DFT results

Formula	Space group	Case	Functional	d(Ge–As) of the most stretched bond at tensile strain ε = 0% [angstrom]	d(Ge–As) of the most stretched bond at tensile strain ε = 1% [angstrom]	d(Ge–As) of the most stretched bond at tensile strain ε = 2.5% [angstrom]	d(Ge–As) of the most stretched bond at tensile strain ε = 5% [angstrom]	d(Ge–As) of the most stretched bond at tensile strain ε = 7.5% [angstrom]	d(Ge–As) of the most stretched bond at tensile strain ε = 10% [angstrom]
germanium	Fd-3m	ordered alloy formed by replacing 1 out of every 16 Ge atoms with As, F-43m Ge₁₅As cell, zero net charge, [111] tensile loading, transverse and shear stresses relaxed	r2SCAN meta-GGA	2.525	2.538	2.568	2.623	2.691	2.770